Simulation summary

Compound, Case, Functional, Normal kinetic energy of the departing fragment at 116.8 fs [eV], Normal kinetic energy of the departing fragment at 142.3 fs [eV], Normal kinetic energy of the departing fragment at 169.3 fs [eV], Normal kinetic energy of the departing fragment at 200.8 fs [eV], Normal kinetic energy of the departing fragment at 233.8 fs [eV], Normal kinetic energy of the departing fragment at 269.8 fs [eV]
"monoclinic HfO2(-111), initially bare, with 0.8 HBr per nm² added", "recoil ejection of HfBr from the surface, single trajectory, E_recoil = 22.89 eV, HfBr with its bridging ligands kicked collectively along the outward normal, 6 Hf–O + 2 Br–Hf bonds to the surface, Hf depth 2.03 Å below the top atom, cell area 1.31 nm², 0 K, leaving fragment = kicked atoms + ligands still attached − any lost", r²SCAN molecular dynamics, 5.77, 5.21, 3.70, 3.16, 2.67, 2.12